wurtzite BeO, point defect Si_Be, neutral by DFT-r2SCAN -> on-site force constant of Si (softest direction) 24.8 eV/Å², on-site force constant of Si (intermediate direction) 30.0 eV/Å², on-site force constant of Si (stiffest direction) 34.2 eV/Å²
wz-GaN:Zn,Hf with 8.33% Zn and 8.33% Hf as percentages of all cation sites, stress-free, one quasi-random Ga40Zn4Hf4N48 cell by DFT-HSE06 (remark: not checked against measurements) -> longitudinal sound speed along c at open circuit 7.26 km/s
amorphous In-Zn oxide (In:Zn = 1:5), Zn atom (bonded to 4 O; 3.72 Å from the defect) at interstitial H (charge -1; as H on metal; nearest metals Zn at 1.6 Å, Zn at 1.7 Å, Zn at 2.7 Å, Zn at 2.8 Å and In at 2.8 Å) by HSE06 on r2SCAN geometries (remark: such values missed their lab check; a learned potential made the glass; usually not the lowest form at this charge) -> quadrupole coupling C_Q of ⁶⁷Zn 21.2 MHz
amorphous 2:3:1 indium-gallium-zinc oxide, O atom (bonded to 2 In and 1 Ga; 2.12 Å from the defect) at an O vacancy (charge +2; the missing O was bonded to 1 In and 2 Ga; nearest metals In at 2.2 Å, Ga at 2.2 Å, Ga at 2.3 Å, In at 3.4 Å and Zn at 3.4 Å) by LAK on r2SCAN geometries (remark: such values missed their lab check; a learned potential made the glass) -> quadrupole coupling C_Q of ¹⁷O 5.32 MHz
the gas-phase dissociation MoI2⁻ → MoI + I⁻ by ωB97M-V//ωB97X-D3(BJ) (remark: not checked against measurements) -> dissociation energy at 0 K 2.44 eV
cation–anion co-doped tetragonal ZrO2 (P42/nmc) with Y on 3.12% of cation sites and F on 1.56% of anion sites, stress-free, one quasi-random Zr31YO63F cell by DFT-r2SCAN (remark: the same calculation in r2SCAN+rVV10 missed its lab check) -> mean static permittivity (at fixed strain) 57.3, lowest principal static permittivity (at fixed strain) 18.3, middle principal static permittivity (at fixed strain) 73.7, highest principal static permittivity (at fixed strain) 79.9
hcp Ru(0001) / Mo-terminated W5Si3-type Mo5Si3(110) junction, listed from the bottom up, matched at 16:3 surface cells, strained by up to 1.3%, each crystal's close-packed rows turned from the last one's by 9° by DFT-r2SCAN (remark: this method missed its lab check; an idealized interface; a lower structure may exist) -> work of adhesion (between the lower Ru and the upper Mo5Si3) 4.82 J/m²
ClF3 adsorbed on a free sheet of graphene, coverage 0.77 per nm², intact by r2SCAN+rVV10 -> deformation energy of the surface 0.00 eV, deformation energy of the adsorbate 0.04 eV, interaction energy of the deformed adsorbate and surface -0.43 eV, nonlocal dispersion term of the adsorption energy -0.17 eV, zero-point energy change on adsorption 0.00 eV, highest harmonic wavenumber of the adsorbate 645 cm-1
gas-phase dissociative ionization e⁻ + SnMe3(SiCl3) → SnMe3⁺ + SiCl3 + 2 e⁻ by B2GP-PLYP-D3(BJ)//ωB97X-D3(BJ) (remark: not checked against measurements) -> thermochemical threshold energy at 0 K 9.37 eV
gas-phase reaction CH3CH2C(O)CHCHCCH → CH2C(O)CHCHCCH + CH3 by ωB97M(2)//PBE0-D3(BJ) (remark: not checked against measurements) -> reaction enthalpy at 298 K 358.6 kJ/mol
outward hydrogen transport at the (0001)-oriented ruthenium surface, the most weakly bound atom of an adsorbed layer of 15.7 H atoms/nm² (9 per cell), with the others left on the surface, from its most stable site up to 2.15 Å deep to that on the surface, no tunneling by RPBE + harmonic transition-state theory on rescaled rev-vdW-DF2 geometries and vibrations (remark: not checked against measurements) -> log10 of the rate constant in s⁻¹ (200 °C) 12.0, log10 of the rate constant in s⁻¹ (300 °C) 12.2, log10 of the rate constant in s⁻¹ (400 °C) 12.3
AlN(0001) with a mixed 3:1 NH2:NH3 termination, one group on every top Al atom, reaction N-H* + HfCp(NMe2)3 → N-Hf(NMe2)3* + CpH (HfCp(NMe2)3 = (cyclopentadienyl)tris(dimethylamido)hafnium), 1.00 nm² cell by HSE06-D3(BJ)//r2SCAN+rVV10 (remark: not checked against measurements; other bonds change too; the gaseous product is hardly bound there; the polar slab has an unscreened field) -> reaction energy (from the separated reactants to the adsorbed products) 0.56 eV
Si(100)-(2×1):H with one H per dimer atom, reaction Si-H* + Hacac → Si-acac* + H2 (Hacac = acetylacetone (enol)), 1.18 nm² cell by r2SCAN+rVV10 (remark: this method missed its lab check on barriers; a higher saddle may lie on the way) -> activation barrier (from the adsorbed state) 1.28 eV, transition-state energy (relative to the separated reactants) 0.90 eV
Al-terminated CsCl-type NiAl(100) roughened by 0.5 monolayer of its own atoms on random lattice sites, mean of 2 samples, 131 Å² surface cell by LAK + Boltzmann transport (remark: the same calculation in r2SCAN missed its lab check on pure metals) -> diffuseness 1 - p of electron scattering (share of drift momentum lost, 0 if specular) 0.843, added resistivity times thickness per surface of a thick film 9.51 μΩ cm nm
gas-phase reaction GeMe(NMe2)3 → Ge(NMe2)3 + Me by a collision-limit estimate on CCSD(T)//PBE0-D3(BJ) (remark: not checked against measurements) -> log10 of an upper bound on the high-pressure rate constant in s⁻¹ (200 °C) -17.2, log10 of an upper bound on the high-pressure rate constant in s⁻¹ (300 °C) -10.9, log10 of an upper bound on the high-pressure rate constant in s⁻¹ (400 °C) -6.6
an extra H atom in amorphous TiSi, in one cell, at the most stable site, with nearby atoms Ti 1.86, Ti 1.89, Ti 1.92, Ti 1.93 Å away by DFT-r2SCAN (remark: a learned potential made the glass) -> Bader charge of H -0.68 e, rough partial volume of H 1.6 Å³, largest displacement of a host atom (one of Ti) 0.10 Å
3C-SiC, point defect C_Si, 3C polytype, charge 0, Td symmetry by PBEsol at r2SCAN's lattice -> mean distance from C to 4 C neighbours (for the defect's C) 1.661 Å
interstitial H near the a-SiO2/a-InGaZnO4 interface in structure model 2, 0.4 Å into the amorphous SiO2 from interface 2, bonded to 1 O at charge +1, bonded to 1 Zn at charge -1 by DFT-HSE06 (remark: one site in one model; one charge is only metastable; the H stays a proton, with its electrons on the stack's own atoms; its depth differs with its charge; this method missed its lab check; includes rebonding) -> vertical level above valence band of amorphous InGaZnO4 (charge 0 to +1) 1.87 eV, relaxation energy after the vertical transition (charge 0 to +1) 2.76 eV, mass-weighted displacement ΔQ between the charge states (+1/0) 15.7 amu^½ Å
gaseous RhClBr2, name: dibromochlororhodium by ωB97M-V//ωB97X-D3(BJ) (remark: a ground state's spin is unsure; the ion may have a lower form) -> change in the cation's energy on relaxing from the neutral's geometry -0.03 eV
amorphous Al2O3 surface with an OH density of 7.2 nm⁻², reaction OH* + HCOOH → O2CH* + H2O, 1.11 nm² cell, gas at 10 Pa by transition-state theory on rev-vdW-DF2//r2SCAN+rVV10 (remark: this method missed its lab check on sticking probabilities; includes a surface proton's move; one patch of a glass that a learned potential made; the slab has a lower form; with estimated vibrations) -> Arrhenius activation energy of the reaction from the adsorbed state (250 °C) 0.25 eV, log10 of the rate constant of the reaction from the adsorbed state in s⁻¹ (250 °C) 10.7
trisilylamine adsorbed on bare Ge(100), with buckled dimers (p(2×2)), coverage 0.78 per nm², reacted: split into Si3NH8 (on Ge) and H (on Ge), 1 Si-H bond opened by r2SCAN+rVV10 (remark: this method missed its lab check; other products may be lower) -> reactive adsorption energy from the gas (negative if exothermic) -2.01 eV
amorphous SiO2 surface with an OH density of 4.1 nm⁻², reaction O-H* + O-Ru(EtCp)* → (O)2Ru* + EtCpH (later ligand exchange; following O-H* + Ru(EtCp)(dmpd) → O-Ru(EtCp)* + Hdmpd; the grafted Ru is bonded to one O and one OH of the surface; dmpd = 2,4-dimethylpentadienyl), 1.45 nm² cell by transition-state theory on r2SCAN+rVV10 (remark: this method missed its lab check on barriers; a spin crossing wasn't calculated; may be largely strain; one patch of a glass that a learned potential made; the products lie above the transition state) -> log10 of the rate constant of crossing the barrier in s⁻¹ (100 °C) 1.9, log10 of the rate constant of crossing the barrier in s⁻¹ (200 °C) 4.2, log10 of the rate constant of crossing the barrier in s⁻¹ (300 °C) 5.7, log10 of the rate constant of crossing the barrier in s⁻¹ (400 °C) 6.8
amorphous InGaZnO4 generated with a cooling rate of 270 K/ps, Zn atom (bonded to 4 O; 3.91 Å from the defect) at interstitial H (charge -1; as a hydroxyl; nearest metals Ga at 2.3 Å, Ga at 2.3 Å, Zn at 2.4 Å, Zn at 2.5 Å and In at 3.2 Å) by LAK on r2SCAN geometries (remark: such values missed their lab check; a learned potential made the glass; metals trap two of the electrons, and in HSE06 such forms are almost never as stable as charge +1; includes a lasting rearrangement of the glass) -> quadrupole coupling C_Q of ⁶⁷Zn -30.4 MHz
wurtzite CdS (space group P63mc), point defect Si_S by r2SCAN+rVV10 -> Bader charge of the Si atom (defect charge +4) 1.24 e, Bader charge of the Si atom (defect charge +2) 0.87 e, Bader charge of the Si atom (defect charge +1) 0.36 e, Bader charge of the Si atom (defect charge -1) -0.29 e